Calculated properties

- Al2InBr8 (C2/m): r2SCAN+rVV10 mean local plus induced spin moment per In atom 1 μB
- OsLi3Br8 (C222): r2SCAN+rVV10 mean local plus induced spin moment per Os atom 3 μB
- MoNbCrO6 (C2/c): r2SCAN+U mean local plus induced spin moment per Cr atom 3 μB, mean local plus induced spin moment per Mo atom 2 μB
- FeNb2Si2 (Immm): DFT-r2SCAN mean local plus induced spin moment per Fe atom 1.82 μB
- ScVFe2 (P4/mmm): DFT-r2SCAN mean local plus induced spin moment per V atom 1.78 μB, mean local plus induced spin moment per Fe atom 1.8 μB
- SrMg14VO16 (Pmmm): DFT-r2SCAN mean local plus induced spin moment per V atom 2.97 μB
- OsKCl6 (C2/c): r2SCAN+rVV10 mean local plus induced spin moment per Os atom 3 μB
- TcFeNa2F8 (Cmmm): r2SCAN+U mean local plus induced spin moment per Fe atom 4 μB, mean local plus induced spin moment per Tc atom 3 μB
- Pt3Rh (P4/mmm): DFT-r2SCAN mean local plus induced spin moment per Rh atom 1.13 μB
- EuHBr (europium hydride bromide) (P4/nmm): r2SCAN+U mean local plus induced spin moment per Eu atom 6.99 μB
- C15 Co2Ti (Fd-3m): DFT-r2SCAN mean local plus induced spin moment per Co atom 1.02 μB
- RuBiY2O8 (Cmmm): DFT-r2SCAN mean local plus induced spin moment per Ru atom 1 μB
- AgMg4Sc (P4/mmm): DFT-r2SCAN mean local plus induced spin moment per Sc atom 0.67 μB
- Na6FeF8 (Immm): r2SCAN+U mean local plus induced spin moment per Fe atom 4 μB
- Cu2NiO4 (I41/a): r2SCAN+U mean local plus induced spin moment per Ni atom 2 μB
- Zn2VO9P2 (I4cm): r2SCAN+U mean local plus induced spin moment per V atom 1 μB
- KOsF6 (potassium hexafluoroosmate(V)) (R-3): DFT-r2SCAN mean local plus induced spin moment per Os atom 3 μB
- PtMn2Zr3 (P4/mmm): DFT-r2SCAN (remark: With all its spins parallel, the crystal lies 5.0 meV per spin above this order in r2SCAN, which is far more than in the model. So its spins don't follow the model, and none of these values can be relied on) mean local plus induced spin moment per Mn atom 2.29 μB
- Sr2ScWO6 (P21/c): r2SCAN+U mean local plus induced spin moment per W atom 1 μB
- Ti2PtZn (I4/mmm): DFT-r2SCAN mean local plus induced spin moment per Ti atom 0.83 μB
- NbCo4Zn (F-43m): DFT-r2SCAN mean local plus induced spin moment per Co atom 1.33 μB
- InFeLiF6 (P4_2nm): r2SCAN+U mean local plus induced spin moment per Fe atom 4 μB
- Ga2MnI4Br4 (C2/m): r2SCAN+U+rVV10 mean local plus induced spin moment per Mn atom 5 μB
- SrCrP2O8 (P-1): r2SCAN+U mean local plus induced spin moment per Cr atom 2 μB